Calculated properties

GGA-PBEsol predicts that Au4Sn3GeAs4 [P1] has an atomic volume of 23 A^3/atom.
GGA-PBEsol predicts that KGaSnS4 [I-4] (+1.5% biaxial strain in the (001) plane) (remark: without LO-TO splitting) has a highest-frequency Γ mode without LO–TO splitting of 359 cm-1.
LDA gives CdZnTe2 [Pmm2] (+1% biaxial strain in the (001) plane) an atomic volume of 31 A^3/atom.
MS0 predicts that YAgSe2 [Pmm2] has a formation energy from the elements of -1.2 eV atom⁻¹.
r²SCAN predicts that PNO [I212121] (+2% biaxial strain in the (010) plane) has a maximum distance from O to its first-shell neighbors of 1.599 Å and a strain perpendicular to the (010) plane of -0.024 %.
DD-r2SCANH predicts that Al2AsSb [I-42d] (+2.4% biaxial strain in the (001) plane, other dimensions held) has a calculated band gap of 1.8 eV.
GGA-PBEsol gives CoNiAu2Sn8 [I4/mmm] a K0 of 85 GPa.
MACE-MPA-0 (machine-learned potential) gives Au2SiSb [R3m] an atomic volume of 21 A^3/atom.
r²SCAN predicts that BaTi2Ir2 [I4/mmm] has an electronic density of states near the Fermi level (within about 0.2 eV) of 0.944 states/eV per atom.
HSE06 gives Hf2Nb2CN3 [P4mm] an electronic density of states near the Fermi level (within about 0.2 eV) of 0.274 states/eV per atom.
SCAN+rVV10 predicts that PtSn2S3Se3 [P3m1] has an average electron effective mass of 0.42 m_e.
r²SCAN predicts that Pd3FeZn2 [P4/mmm] (on the lattice of Pd3FeCu2) has a mean NN distance of 2.595 Å and a Zn-site bond length averaged over the 14 nearest neighbours of 2.767 Å.